DFT results

crystal  space group  system  functional  V/N [Å3/atom]
FrCsPtH2  I4mm  1 + 1 superlattice  PET-MAD-S 1.6+D3(BJ) (machine-learned potential)  26.6
monoclinic VPdIr$_{4}$  C2/m  -  DFT-PBEsol  13.9